Computed values

bare Cu(111), ordered monolayer of the carboxylic acid C12H22O2 (R-COOH → RCOO* + ½ H2, R = undec-10-enyl), 4.55 molecules per nm², 1 per cell by optB88-vdW on rev-vdW-DF2 geometries (remark: not checked against measurements; noisy by about 0.05 eV) => work function of the uncoated surface 5.06 eV
bare Mo(110), ordered monolayer of the phosphonic acid C4H11O3P (R-PO(OH)2 → RPO3H* + ½ H2, R = butyl), 4.09 molecules per nm², 2 per cell by optB88-vdW on rev-vdW-DF2 geometries (remark: not checked against measurements; noisy by about 0.05 eV) => work function of the uncoated surface 4.85 eV
unmodified TiN (100) surface, ordered monolayer of the phosphonic acid C2H7O3P (R-PO(OH)2 → RPO3H* + ½ H2, R = ethyl), surface density 3.2 molecules per nm², 2 in each cell by optB88-vdW on rev-vdW-DF2 geometries (remark: not checked against measurements; noisy by about 0.05 eV) => work function of the uncoated surface 3.19 eV
bare (110)-oriented tungsten surface, ordered monolayer of the phosphonic acid C6H7O3P (R-PO(OH)2 → RPO3H* + ½ H2, R = phenyl), surface density 4.72 molecules per nm², 2 in each cell by optB88-vdW on rev-vdW-DF2 geometries (remark: not checked against measurements; noisy by about 0.05 eV) => work function of the uncoated surface 5.05 eV
bare (111)-oriented gold surface, ordered monolayer of the thiol C6HF5S (R-SH → RS* + ½ H2, R = pentafluorophenyl), surface density 3.92 molecules per nm², 2 in each cell by rev-vdW-DF2 (remark: not checked against measurements; without the herringbone reconstruction) => work function of the uncoated surface 5.50 eV
bare (111)-oriented silver surface, ordered monolayer of the thiol C12H26S (R-SH → RS* + ½ H2, R = dodecyl), surface density 5.56 molecules per nm², 2 in each cell by rev-vdW-DF2 (remark: not checked against measurements) => work function of the uncoated surface 4.77 eV
bare Ir(111), ordered monolayer of the thiol C8H18S (R-SH → RS* + ½ H2, R = octyl), 4.49 molecules per nm², 2 per cell by BEEF-vdW on rev-vdW-DF2 geometries (remark: not checked against measurements) => work function of the uncoated surface 5.72 eV
bare Ru(0001), ordered monolayer of the sulfonic acid C18H38O3S (R-SO3H → RSO3* + ½ H2, R = octadecyl), 3.97 molecules per nm², 1 per cell by optB88-vdW on rev-vdW-DF2 geometries (remark: not checked against measurements; noisy by about 0.05 eV) => work function of the uncoated surface 5.32 eV
bare (0001)-oriented cobalt surface, ordered monolayer of the phosphonic acid C11H23O3P (R-PO(OH)2 → RPO3H* + ½ H2, R = undec-10-enyl), surface density 3.17 molecules per nm², 1 in each cell by optB88-vdW on rev-vdW-DF2 geometries (remark: not checked against measurements; noisy by about 0.05 eV) => work function of the uncoated surface 5.24 eV